DFT results

Sc4Au2AgGa (space group R-3m), neutral Ga-on-Ag antisite, 32-atom cell by HSE06 -> density of states within about 0.4 eV of the Fermi level 0.484 states/eV per atom
Sc2SbTe (space group R3m), neutral Sc-on-Te antisite, 28-atom cell by LDA -> density of states within about 0.4 eV of the Fermi level 0.797 states/eV per atom
TaPd (space group P4/nmm, #129), Y substitutional on Pd (Y_Pd), 1 in 16 by HSE06 -> density of states within about 0.4 eV of the Fermi level 0.501 states/eV per atom
SnGe8C (space group Cm, #8), neutral interstitial Ge (Ge_i), 30-atom cell by GFN1-xTB (tight binding) -> density of states within about 0.4 eV of the Fermi level 0.292 states/eV per atom
La9In3C2 (space group P-3m1, #164), neutral interstitial In (In_i), 28-atom cell by vdW-DF2 -> density of states within about 0.4 eV of the Fermi level 0.893 states/eV per atom
HfNb4N5 (space group I4/m, #87) by TM -> density of states within about 0.4 eV of the Fermi level 0.316 states/eV per atom
ScAuAl (space group P-62c, #190), neutral Al vacancy (V_Al), 36-atom cell by r2SCAN -> density of states within about 0.4 eV of the Fermi level 0.438 states/eV per atom
Sc2HfIr9 (space group P4/mmm, #123), neutral Sc vacancy (V_Sc), 24-atom cell by TM -> density of states within about 0.4 eV of the Fermi level 0.881 states/eV per atom
Y2Pt3CuGa4 (space group P-4m2, #115), neutral interstitial Y (Y_i), 30-atom cell by PBEsol (remark: doubtful: it relaxed to a cell whose proportions differ from the given one's by over 8%) -> density of states within about 0.4 eV of the Fermi level 0.472 states/eV per atom
ScAgZn2 (space group Fm-3m, #225) by SOGGA11 -> density of states within about 0.4 eV of the Fermi level 0.438 states/eV per atom
MnBiO4 (space group Cmmm, #65), Mg substitutional on Mn (Mg_Mn), 1 in 4 by r2SCAN -> density of states within about 0.4 eV of the Fermi level 0.138 states/eV per atom, spin polarisation near the Fermi level 32.77 %, net spin moment of the cell 10.2 μB, largest spin moment on one atom 3.450 μB
CaInB2O6 (space group R-3, #148), Si substitutional on In (Si_In), 1 in 4 by HISS -> density of states within about 0.4 eV of the Fermi level 0.341 states/eV per atom